DFT results

Sb$_{4}$(P$_{2}$Se$_{6}$)$_{3}$ (space group P2$_{1}$/c), point defect N$_{\mathrm{Se}}$, 4e site (0.13, 0.15, 0.06)
functional: r²SCAN+rVV10 with HSE06 band edges
remark: further charges may be stable
N$_{unpaired}$ (q = 0): 1
N$_{unpaired}$ (q = -1): 0.00